Computed values

In3TlSe4 in I422 was studied in derived from HSE06 and from an estimate of the branch point (r2SCAN), where its shifted height of the branch point above the valence-band top equals 0.286 eV.
beryllium selenide in P63/mmc was studied in derived from HSE06 and from an estimate of the branch point (r2SCAN), where its shifted height of the branch point above the valence-band top equals 0.583 eV.
chalcopyrite cadmium silicon arsenide in I-42d was studied in derived from HSE06 and from an estimate of the branch point (r2SCAN+rVV10), where its shifted height of the branch point above the valence-band top equals 0.4 eV.
Within derived from HSE06 and from an estimate of the branch point (r2SCAN), CuAu-ordered AlGaAs2 in P-4m2 is found to have a shifted height of the branch point above the valence-band top of 0.742 eV.
zinc cyanamide in I-42d was studied in derived from HSE06 and from an estimate of the branch point (r2SCAN), where its shifted height of the branch point above the valence-band top equals 2.252 eV.
chalcopyrite SnBeAs2 was studied in derived from HSE06 and from an estimate of the branch point (r2SCAN+rVV10), where its shifted height of the branch point above the valence-band top equals 0.23 eV.